First-principles data

reduced-density amorphous InGaZnO$_4$ (ρ = 4.75 g cm⁻³), O atom (bonded to 2 In and 1 Ga; to 2 In, 1 Ga and 1 Zn without the defect; 3.18 Å from the defect) at an O vacancy holding two H (charge 0; as two H on metals; the missing O was bonded to 1 In and 3 Zn; nearest metals Zn at 1.8 Å, In at 1.9 Å, Zn at 2.0 Å, Zn at 3.2 Å and Zn at 3.2 Å); HSE06 on r²SCAN geometries (remark: such values missed their lab check; a learned potential made the glass; includes a lasting rearrangement of the glass); oxygen-17 quadrupolar coupling C_Q 5.19 MHz
a Si dangling bond (backed by two Si and one O) near the interface of HfSiO4 on Si(001), 0.7 Å into the Si from interface 1, the upper (001) face of Si against HfSiO4, total charge 0, reaction: Si-H + HCl → Si-Cl + H2; r2SCAN (remark: one path at one site in one model; not checked against measurements); initial-state energy relative to the isolated neutral passivated site and gas-phase HCl 0.99 eV; transition-state energy relative to the isolated neutral passivated site and gas-phase HCl 1.68 eV; reaction energy for infinitely separated reactants and products -0.51 eV
amorphous In-Zn oxide (In:Zn = 1:2), O atom (bonded to 1 In and 3 Zn; 3.08 Å from the defect) at an O vacancy with one H 3.9 Å away (charge -1; as H on metal; the missing O was bonded to 1 In and 3 Zn; the metals nearest to the vacant site are In at 1.7 Å, Zn at 1.8 Å, In at 2.4 Å, In at 2.5 Å and Zn at 3.2 Å); LAK on r²SCAN geometries (remark: such values missed their lab check; a learned potential made the glass; it may ionize in a larger cell; metals trap two of the electrons, and in HSE06 such forms are almost never as stable as charge +1; includes a lasting rearrangement of the glass); oxygen-17 quadrupolar coupling C_Q 2.19 MHz
diamond cubic Si (space group Fd-3m), Sn on Si's site next to interstitial C, net spin 0 μB at charge 0 and 1 μB at charge -1; DD-r²SCAN (remark: such values missed their lab check); emission linewidth at 0 K for hole capture by the -1 charge state 0.12 eV
tetragonal rutile SnO$_2$, nearest-neighbor $\mathrm{Sb_{Sn}}$–$\mathrm{Zn_{Sn}}$ pair, charge 0, spin 1/2, about Cs symmetry, nucleus: Sb with 6 O at 1.94 to 2.03 Å, part of the defect, 4.99 Å from the atom with the most spin; HSE06 (remark: the isotropic part lacks core polarization); ¹²¹Sb isotropic hyperfine parameter a 0.33 MHz; anisotropic ¹²¹Sb hyperfine constant b (A∥ = a + 2b) 0.15 MHz
clean C54-TiSi$_2$(001) slab, O atom (bonded to C; one of 2 alike) of intact adsorbed dicobalt hexacarbonyl tert-butylacetylene, coverage 0.64 × 10¹⁴ cm⁻²; RPBE ΔSCF on r²SCAN+rVV10 geometries (remark: not checked against measurements; the thin slab distorts; the surface is metastable, as it has a lower form; partly dissociated, with a bond stretched by over 18%; a charge-transfer final state, so the main line may lie higher); ΔE$_B$(O 1s) + Φ(adsorbate-free surface), relative to gaseous Co2(CO)6(HC≡CtBu), O bonded to C -2.92 eV
fluorinated monoclinic ZrO2(-111), with 18.0 F per nm², reaction Zr(CH3)3* + F* → Zr vacancy + ZrF(CH3)3(g) at a top Zr atom (originally bonded to 6 F; already out on the surface, 6.4 Å from its lattice site), in a rebuilt form of the surface, 1.33 nm² cell; r²SCAN+rVV10 (remark: not checked against measurements; the last uptake includes an O atom's return to its site; the surface has many rebuilt forms, and lower ones may exist; the surface is metastable, as it has a lower form); ΔE$_{des}$ of the etch product 2.35 eV
α-quartz SiO$_2$ (space group P3$_2$21), nearest-neighbor $\mathrm{P_{Si}}$–$\mathrm{H_{i}}$ pair, N↑ − N↓ equivalent to 1 μB at q = +1 and 0 μB at q = 0, higher-lying local minimum at q = +1; HISS + one-dimensional multiphonon theory with HSE06 coupling (remark: one charge is never the lowest (negative U); one vibration describes it poorly; from an extrapolated curve; such values missed their lab check badly, and real capture can be far faster); hole-capture cross section of the 0 charge state at 300 K, direct multiphonon process 1.6e-15 cm²